Q: What does transition-state theory on PBE0-D3(BJ) on r2SCAN+rVV10 geometries give for one triplet O2 molecule in GeS2 glass (remark: not checked against measurements; a learned potential made the glass; the search can miss sites where the gas takes an electron or reacts; uncertain by an order of magnitude or more; a real film may be far more permeable; in some cells one of the path's saddles is unconfirmed, so the barrier may be too low, or the top is approximate, as no saddle converged)?
A: The log10 of the permeability in mol/(m s Pa) (dilute gas, 25 °C, median over 5 cells) is -20.8, the log10 of the permeability in mol/(m s Pa) (dilute gas, 200 °C, median over 5 cells) is -18.6 and the log10 of the permeability in mol/(m s Pa) (dilute gas, 400 °C, median over 5 cells) is -17.4.

Task: estimate the r2SCAN meta-GGA result for an O atom (bonded to 2 Ga and 1 Zn; 3.22 Å from the defect) at an O vacancy (charge +2; the missing O was bonded to 1 Ga and 2 Zn; nearest metals Zn at 2.1 Å, Zn at 2.3 Å, Ga at 2.9 Å, Zn at 3.1 Å and Zn at 3.2 Å) in amorphous In-Ga-Zn oxide (In:Ga:Zn = 1:1:4) (remark: not checked against measurements; a learned potential made the glass; without the cell's charged background, about 0.2 eV higher per unit of positive charge; with the core hole its sign may differ).
Answer: initial-state O 1s binding-energy shift (relative to its element's mean in the defect-free film) 0.46 eV and initial-state O 1s binding-energy shift (relative to the same atom without the defect) 0.19 eV

Q: What does CCSD(T)//ωB97X-D3(BJ) give for the gas-phase protolysis SiCl3OH + H2O → SiCl2(OH)2 + HCl (remark: the same calculation in ωB97M-V missed its lab check on activation energies; part of the path wasn't followed, so the barrier may be higher)?
A: The activation enthalpy at 298 K (from separated reactants, singlet path) is 72.2 kJ/mol.

Task: estimate the HSE06 at r2SCAN's lattice result for a defect pair of a Si atom occupying an In lattice site and an O atom occupying a P lattice site in zinc-blende indium(III) phosphide (Cs geometry, charge q = +2) (remark: the defect has a further local mode, which wasn't calculated).
Answer: bond length Si-O (at the defect, 64-site cell, one k-point) 1.617 Å

Q: What does RPBE//r2SCAN+rVV10 give for the reaction Al(CH3)2* → AlCH3* + CH3* (decomposition of an adsorbed fragment; the group's CH3 moves to a surface Ge atom that is three or more bonds from its site, and its Al atom bonds to a surface Ge atom that is two bonds from its site) at the two atoms of one dimer (Ge-Al(CH3)2 and Ge-CH3) on otherwise clean Ge(001)-2×1 (2.56 nm² cell) (remark: not checked against measurements; a state with two lone dangling bonds may have a lower, spin-polarized form)?
A: The reaction energy is 0.21 eV.

Q: What does HSE06 + one-dimensional multiphonon theory give for a Ge-site vacancy in rutile germanium oxide (space group P42/mnm) (total magnetic moment 2 μB for q = -2 and 1 μB for q = -3) (remark: the carrier changes its orbital on the way; from an extrapolated curve; such values missed their lab check badly, and real capture can be far faster)?
A: The direct multiphonon capture cross-section at 300 K (electron capture at charge -2) is 1.9e-19 cm², the direct multiphonon capture cross-section at 150 K (electron capture at charge -2) is 3e-20 cm², the direct multiphonon capture cross-section at 450 K (electron capture at charge -2) is 4.6e-19 cm², the direct multiphonon capture coefficient at 300 K (electron capture at charge -2) is 4.3e-12 cm³/s and the activation energy of the capture cross-section near 300 K (electron capture at charge -2) is 0.06 eV.

Task: estimate the r2SCAN on r2SCAN+rVV10 geometries result for a C atom (in C4H12N2Si; bonded to 3 H and N; C-N 1.50 Å) of reacted SiH(NMe2)3 (split into C4H12N2Si (on Ga and O), H (on Ga) and C2H6N (on Ga)) on beta-Ga2O3 (010) (clean surface) (coverage = 0.73/nm2) (remark: the surface is metastable, as it has a lower form; other products may be lower).
Answer: Bader charge of C (ground state) 0.30 e, Bader charge of C (with the core hole, counting its charge) -0.82 e and adsorbate's gain of Bader electrons with the core hole (which overstates the charge transfer) 0.16

Task: estimate the harmonic transition-state theory on optB88-vdW//rev-vdW-DF2 result for the step MoI4* + Al* → MoI3* + AlI* on Mo(110) with a preadsorbed Al coverage of 14.3 nm⁻² (1.12 nm² surface supercell) (remark: the same calculation in rev-vdW-DF2 missed its lab check on clean surfaces' barriers; may be too fast, as any rise to the separated fragments isn't counted).
Answer: log10 of the forward rate constant in s⁻¹ (200 °C, per site at unit coverages) 6.8, log10 of the forward rate constant in s⁻¹ (300 °C, per site at unit coverages) 7.8 and log10 of the forward rate constant in s⁻¹ (400 °C, per site at unit coverages) 8.5